DFT results

crystal, space group, case, method, remark, result
Sn₃TiSe₈, R3̄m, -, SevenNet-0 (machine-learned potential), -, E_form -0.57 eV/atom
TaMoN2, P63/mmc, -0.75% biaxial strain in the (10-10) plane, r2SCAN, -, calculated energy band gap 0.00 eV
Na₄SSe, P4/mmm, "under biaxial strain of +2% in the (001) plane, other dimensions fixed", PBEsol, -, strain energy 2.597 meV per atom; mean in-plane normal stress in the tension-positive convention 1.255 GPa
HfSiC₂, P6₃mc, -, PBE, doubtful: it includes the strain energy of another functional's geometry, E_form -0.05 eV/atom